First-principles data

r2SCAN molecular dynamics run on rearranged amorphous Si3N4 with NH2 and NH groups, one impact of a neutral 15 eV Ar atom, incident along the normal, aimed at a point 0.1 Å from the highest Si atom, on a line that passes 0.60 Å from H 0.7 Å above the top and 0.66 Å from N at the top, slab at 0 K (remark: not checked against measurements; the total energy wasn't well conserved; one trajectory, not a mean; a learned potential made the glass) finished: Ar kinetic energy after reflection = 3.01 eV, fraction of incident energy retained by the reflected Ar = 20.0 %
r2SCAN molecular dynamics run on (0001) face of graphite, one impact of a neutral 5 eV Ar atom, incident angle 60° (0° = normal), undeflected path 1.62 Å from one C and 0.99 Å from a second, both in the topmost layer, sample at 0 K (remark: not checked against measurements; the total energy wasn't well conserved; the error in the total energy is over a tenth of the energy lost; one trajectory, not a mean) finished: Ar kinetic energy after reflection = 3.79 eV, fraction of incident energy retained by the reflected Ar = 75.8 %